With sX-LDA, we obtain for the (110) surface of Cs2AgIrCl6 (Fm-3m) (7.1 Å film) an electron affinity (EA) of 4.65 eV.
Calculations on the (100) tetragonal FrLiPo surface (P4/nmm) (d_slab = 10.3 Å) with DFT (PBEsol) yield an electron affinity (EA) of 2.41 eV.
Calculations on the (10-10) trigonal In6N3PAs2 surface (P31m) (d_slab = 5.8 Å) with DFT (PBEsol) yield an electron affinity (EA) of 4.64 eV.
With DFT (r2SCAN), we obtain for the (110) orthorhombic PbClBr surface (Pnma) (d_slab = 5.9 Å) an electron affinity (EA) of 3.04 eV.
Calculations on the (010) surface of GaAlN2 (Pna21) (15.7 Å film) with DFT (r2SCAN) yield an electron affinity (EA) of 3.04 eV.
Calculations on the (100) surface of CsRbPdSe2 (Imm2) (11.5 Å film) with DFT (r2SCAN) yield an electron affinity (EA) of 2.40 eV.
With DFT (r2SCAN), we obtain for the (110) tetragonal Pb3Sn2S3Se2 surface (I4mm) (d_slab = 11.8 Å) an electron affinity (EA) of 3.06 eV.
With DFT-LDA, we obtain for a thin (001)-oriented layer of ordered Mg0.2Cd0.8O (around 9 angstroms thick, outermost cadmium swapped out for calcium) an electron affinity (EA) of 2.80 eV.
With DFT (PBEsol), we obtain for the (100) monoclinic Ba2OHI surface (C2/m) (d_slab = 6.1 Å) an electron affinity (EA) of 1.79 eV.
Calculations on the (110) monoclinic OsRuP4 surface (P2/m) (d_slab = 5.0 Å) with hybrid DFT (HSE06) yield an electron affinity (EA) of 4.46 eV.
Calculations on a two-dimensional structure of orthorhombic WSSe (Pnnm) (number of layers: 2) with r2SCAN+D3(BJ) yield an electron affinity (EA) of 3.75 eV.
With hybrid DFT (HSE06), we obtain for the (100) tetragonal Ba4SbTe2Cl surface (I4/mmm) (d_slab = 6.9 Å) an electron affinity (EA) of 2.09 eV.
With hybrid DFT (HSE06), we obtain for the (110) surface of Ti2Pd2GaBi (I-42d) (4.3 Å film) an electron affinity (EA) of 4.17 eV.
With DFT (PBEsol), we obtain for the (100) tetragonal ordered InP0.8As0.2 surface (I-4) (d_slab = 18.7 Å) an electron affinity (EA) of 3.86 eV.
Calculations on the (010) monoclinic Sr2YSbO6 surface (P2_1/c) (d_slab = 8.8 Å) with HISS+SOC yield an electron affinity (EA) of 2.57 eV.
Calculations on a two-dimensional structure of CaPS3 with DFT-LDA yield an electron affinity (EA) of 4.34 eV.
With DFT (PBEsol), we obtain for the (001) surface of aragonite CaCO3 (Pnma) (11.9 Å film) an electron affinity (EA) of 0.92 eV.
With DFT (PBEsol), we obtain for the (100) orthorhombic BaMgS2 surface (Pnma) (d_slab = 10.7 Å) an electron affinity (EA) of 3.74 eV.
With DFT (PBEsol), we obtain for the (100) monoclinic InGa3Al2As6 surface (C2) (d_slab = 18.2 Å) an electron affinity (EA) of 4.21 eV.
Calculations on the (110) monoclinic Pb2Sn4S3Se3 surface (P2/m) (d_slab = 3.6 Å) with vdW-DF2 yield an electron affinity (EA) of 4.31 eV.
With DFT (PBEsol), we obtain for the (100) orthorhombic Fr4RbBr5 surface (Immm) (d_slab = 10.2 Å) an electron affinity (EA) of 1.75 eV.
Calculations on the (110) surface of In2SnSe (I-42d) (4.5 Å film) with TASK yield an electron affinity (EA) of 3.00 eV.
Calculations on the (110) monoclinic strontium pyrovanadate surface (C2/m) (d_slab = 5.9 Å) with hybrid DFT (HSE06) yield an electron affinity (EA) of 2.21 eV.
Calculations on the (10-10) surface of RbVBr3 (P63/mmc) (12.7 Å film) with DFT (PBEsol) yield an electron affinity (EA) of 2.42 eV.